First-principles data

We ran r²SCAN on CeNiIn intermetallic (space group P-62m, no. 189) (remark: the magnetic order is undecided) and found that its magnetization M is 0.22 μB per atom. We ran r²SCAN on CoRu3 intermetallic (space group P-6m2, no. 187) and found that its modulus of rigidity is 163 GPa and its modulus of elasticity is 411 GPa. We ran r²SCAN on CoIn8(PF6)7F6 (space group P-1, no. 2) and found that its formation energy from the elements is -2.56 eV per atom. When ordered Mg0.25Cd0.25Zn0.5Te (space group I-42m, no. 121) is calculated with r²SCAN, the mass per unit volume is 5.11 g/cc, the energy above the convex hull of competing phases is 15 meV/atom and the cohesive energy is 2.52 eV per atom.